formula & space group & case & method & remark & result \\
\hline
4H-SiC & P63mc & C on Si's site next to Ga on Si's site, 4H polytype, charge 0, spin 1/2, on the hexagonal site of Si and the quasi-cubic site of Si, about Cs symmetry & HSE06 & - & N↑ − N↓ summed over all C atoms 0.91 electrons; N↑ − N↓ summed over all Ga atoms 0.05 electrons; N↑ − N↓ summed over all Si atoms 0.04 electrons \\
reaction Mo(CH2CHCH2)Cp(CO)2* + H* → MoCp(CO)2* + CH3CHCH2* on Mo(110) precovered with 4.6 H per nm² & - & lateral cell area: 1.75 nm² & optB88-vdW//rev-vdW-DF2 & the same calculation in rev-vdW-DF2 missed its lab check on clean surfaces' barriers; a bond is so stretched that an adsorbate may be little more than its pieces; an adsorbed state may be short-lived; a lower path, on which other bonds change too, may exist; the barrier may be too low, as DFT didn't follow the whole path; DFT didn't follow the whole path & reaction barrier referenced to the separately adsorbed reactants 1.06 eV \\
wurtzite aluminum nitride & - & Ca-for-Al substitution neighboring an O-for-N substitution, charge 0, atom: O with 3 Al at 1.86 to 1.88 Å and 1 Ca at 2.21 Å, part of the defect & HSE06 ΔSCF on r2SCAN geometries & such values missed their lab check & O 1s core-level binding energy shift relative to substitutional O on the N site in charge state +1 -1.05 eV \\
V_O defect in the interface region of Al2O3 on In0.5Ga0.5As(110) & - & 2.5 Å into the amorphous Al2O3 from interface 2, the lower (110) face of In0.5Ga0.5As against Al2O3, at a site bonded to 3 Al, Fermi level at the VBM of In0.5Ga0.5As, against O2 molecules & HISS & one site in one model; includes a wider rearrangement of the stack; not converged with the cell's size; a lower structure may be missing; not checked against measurements & ΔEf, charge state +2 5.25 eV \\
oxidation of the In–As bond in the InAs cluster model InCl2(H2O)-AsH2 by H2O2 in aqueous solution & - & 1 M etchant plus 3 more explicit water molecules, one-step oxidation channel, not the lowest channel identified & PBE0-D3(BJ)/SMD//B3LYP-D4 & this method missed its lab check; a closed shell was kept, though an open one is lower; the metal has fewer neighbors than in many solids, so may react far more easily than its film; the metal may hold too few waters; ωB97M-V's barriers on metals are below measured ones & overall free-energy barrier ΔG‡ (25 °C, largest climb from the reactants or any earlier minimum) 108.8 kJ mol⁻¹ \\
formerly bare ZrN(100) after exchanging 9.5 N per nm² for O at 2 O per N & - & A = 0.84 nm² per surface cell & r2SCAN+rVV10 & a rebuilt layer, which a real surface needn't reach; the slab may be too thin & no. of broken back bonds (whole cell) 5 \\
amorphous InGaO_x (In/Ga = 1/2) & - & Ga atom (bonded to 4 O; 3.88 Å from the defect) at an O vacancy (charge 0; the missing O was bonded to 1 In and 2 Ga; nearest metals Ga at 1.2 Å, In at 2.2 Å, Ga at 2.6 Å, Ga at 2.8 Å and Ga at 3.5 Å) & HSE06 on r2SCAN geometries & such values missed their lab check; a learned potential made the glass & ⁷¹Ga C_Q 20.7 MHz \\
aqueous-phase scission of the hafnium–oxygen bond in Hf(OH)F2-OHf(OH)3 (a molecular model for HfO2) by HCl & - & 1 M pre-complexed etchant, +3 explicit H2O, new metal-ligand bond forms first & LC-ωPBE-D3(BJ)/SMD//B3LYP-D4 & this method missed its lab check; the metal has fewer neighbors than in many solids, so may react far more easily than its film; the metal may hold too few waters; ωB97M-V's barriers on metals are below measured ones; forms with a further bridge, which can be much lower, were left out & overall free-energy barrier ΔG‡ (25 °C, largest climb from the reactants or any earlier minimum) 68.1 kJ mol⁻¹; common logarithm of the transition-state theory (TST) rate per bond per second with 1 molar pre-associated etchant at 25 °C 0.9 \\
diffusion of the N self-interstitial along the Σ17 (410)[001] symmetric tilt grain boundary in rock-salt TiN & - & - & RPBE & not checked against measurements & energy barrier to migration along [001] 1.00 eV \\
nitrided SiO2/4H-SiC (polar faces) & - & Si atom (bonded to 1 H at 1.48 Å and 3 C at 1.87 to 1.88 Å; bonded to the added H; 0.8 Å into the 4H-SiC from the interface at the Si face (0001) of 4H-SiC) at interstitial H (charge -1; 0.7 Å into the amorphous SiO2 from the interface at the Si face (0001) of 4H-SiC) in a stack & PBEsol ΔSCF on HSE06 geometries & atoms' shifts narrowly missed their lab check; one small model of the interface; the frozen core made Si's shifts 12% too large in test molecules & Si 2p core-level shift relative to the mean binding energy inside defect-free 4H-SiC -0.58 eV; ΔE_init(Si 2p) relative to the mean binding energy inside defect-free 4H-SiC -0.81 eV; screening contribution to the Si 2p binding-energy shift, referenced to the average peak position inside the 4H-SiC without the defect 0.23 eV \\
bixbyite Y2O3(111) fluorinated to 3.1 bridge-bonded F atoms nm⁻² & - & O atom (in C5HF6O2; bonded to C, and to Y of the surface; one of 2 alike) of reacted hexafluoroacetylacetone (enol) (split into C5HF6O2 (on Y) and H (on O)), coverage 0.52 × 10¹⁴ cm⁻² & PBEsol ΔSCF on r2SCAN+rVV10 geometries & its lab check passed, but had no case like this; other products may be lower; less sure, as electrons probably drifted into a level that the hole pulls down & O 1s BE (vs. E_vac of the adsorbate-free surface, one-point calibration to experiment) 537.00 eV; binding energy offset of the oxygen 1s photoemission peak from the substrate's own peak 2.78 eV \\
O-covered Ir(111) (0.25 ML, fcc sites, 2×2) & - & Br atom (in Br3Ti; bonded to Ti) of reacted TiBr4 (split into Br3Ti (on Ir and O) and Br (on Ir)), coverage 0.98 × 10¹⁴ cm⁻² & r2SCAN on r2SCAN+rVV10 geometries & other products may be lower & Br Bader charge (ground state) -0.52 e; Bader charge on Br in the core-hole state, including the charge of the hole 0.06 e; gain in QTAIM electron population of the adsorbate due to the core hole (exaggerates the charge transfer) 0.74 \\
protolysis reaction Al(CH3)2Cl(g) + CH3C(O)OH(g) → Al(CH3C(O)O)(CH3)2(g) + HCl(g) & - & - & transition-state theory with Eckart tunneling on PW6B95-D3(BJ)//ωB97X-D3(BJ) & the same calculation in ωB97M-V missed its lab check on rates; overstated, as the saddle lies below the reactants & log10 of the bimolecular rate constant in cm³/(molecule·s) at 100 °C (high-pressure limit) -12.3; log10 of the bimolecular rate constant in cm³/(molecule·s) at 200 °C (high-pressure limit) -12.8; log10 of the bimolecular rate constant in cm³/(molecule·s) at 300 °C (high-pressure limit) -13.0; log10 of the bimolecular rate constant in cm³/(molecule·s) at 400 °C (high-pressure limit) -13.2 \\
amorphous phase of La2Hf2O7 & - & reaction La-O + HF → La-F + H-O of one molecule with one La-O bond, a single bond of length 2.43 Å selected for low TS energy, target La bound to 5 O, departing O bound to 1 Hf plus 2 La at 118° and 129° from the bond & r2SCAN+rVV10 & a learned potential made the glass; the molecule falls apart with no barrier; the attacked bond doesn't fully break & theoretical Γ-point band gap of the product supercell 4.35 eV \\
Ge(111) whose top-layer Ge atoms each carry one F & - & etch step (*Ge)3GeF + H2O(g) → (*Ge)2GeF(OH) + *GeH (H2O breaking the Ge-Ge back bond), A = 1.25 nm² per surface cell & HSE06-D3(BJ)//r2SCAN+rVV10 & r2SCAN+rVV10 missed its lab check on barriers & ΔE‡ relative to the adsorbed state 2.01 eV; energy of the transition state relative to the isolated reactants 1.55 eV; Ea,rev 0.88 eV \\
Zn2SnO4 (P4122) with Si on 25% of the Sn sites (3.1×10²¹ cm⁻³) & - & periodic array of neutral dopants, at the undoped r2SCAN lattice, no spin-orbit coupling & HSE06 on r2SCAN geometries & not checked against measurements & host-band free-carrier density normalised to the dopant density 0.00; theoretical energy gap of the pure host crystal 3.228 eV \\